* Mo substituting for Si at the (112)[1-10] symmetric tilt grain boundary in C11b MoSi2, substituting on the most compressed Si site, one antisite atom per 0.82 nm²: r2SCAN meta-GGA (remark: not checked against measurements) segregation energy relative to a substitutional site in bulk MoSi₂ (negative = favorable segregation) -0.52 eV